Calculated properties

Crystal & System & Method & Remark & Dy segregation energy relative to the film centre, negative when favourable [eV per Dy] \\
\hline
polar o-phase (Pca21) ZrO2 (100) film with 6 layers of metal ions and vacuum on both sides & polar c direction, nothing adsorbed, each 51 Å² 1×2 cell with 1 O vacancy and 2 Dy in place of Zr, Dy in the top cation plane & one-shot HSE06 on r2SCAN+rVV10 orbitals and geometries & the same calculation in r2SCAN+rVV10 missed its lab check; the doped film is only metastable; the doped film is only metastable with the dopants in the middle; includes a rearrangement of a face with the dopants in the middle & -0.343 \\